[r²SCAN] CaAl2SiO6 in C2: electron m* at 10° relative to the a axis = 0.42 m_e, electron effective mass along b = 0.47 m_e, electron effective mass in a direction tilted 10 degrees from the perpendicular to the ab plane = 0.49 m_e
[r2SCAN+U] alluaudite-type AgCo3(HPO4)2(PO4): me*[001] = 36 m_e
[r2SCAN+rVV10] FrSrAs in P4/nmm: conduction-band effective mass parallel to the ab plane = 0.20 m_e, me*[001] = 0.23 m_e
[r2SCAN+U] post-perovskite Fe2O3 in Cmcm: electron effective mass along a = 0.82 m_e, electron effective mass along b = 6.0 m_e, me*[001] = 6.9 m_e
[r²SCAN] Na2Tl2PdO6 in C2/m: electron m* at 2° relative to the a axis = 0.47 m_e, electron effective mass along b = 0.50 m_e, electron effective mass in a direction tilted 2 degrees from the perpendicular to the ab plane = 0.57 m_e
[r2SCAN+rVV10] K3ErCl6 in P2_1/c: electron effective mass in a direction tilted 10 degrees from the perpendicular to the ab plane = 1.8 m_e, electron effective mass along b = 2.0 m_e, electron m* at 10° relative to the a axis = 2.5 m_e
[r²SCAN] RbTa(AsO4)2 in C2/m: electron effective mass along b = 0.62 m_e, electron effective mass along a = 0.90 m_e, electron effective mass perpendicular to the ab plane = 22 m_e
[r2SCAN+rVV10] C10H16CoN2O4S4 in P21/c: electron effective mass along a = 8.6 m_e
[r2SCAN+U+rVV10] Rb3Tl3CrBr8 in C2/m: me*[001] = 1.9 m_e, electron effective mass along b = 8.2 m_e, electron effective mass perpendicular to the bc plane = 37 m_e
[r²SCAN] Na2ZnRhF7 in Imma: electron effective mass along b = 2.0 m_e, electron effective mass along a = 2.0 m_e, me*[001] = 14 m_e
[r²SCAN] SrAg2ZrF8 in Pmmm: electron effective mass along b = 0.57 m_e, me*[001] = 0.70 m_e, electron effective mass along a = 0.71 m_e
[r²SCAN] LaRh(BO3)2 in R-3: conduction-band effective mass parallel to the ab plane = 1.9 m_e, me*[001] = 2.3 m_e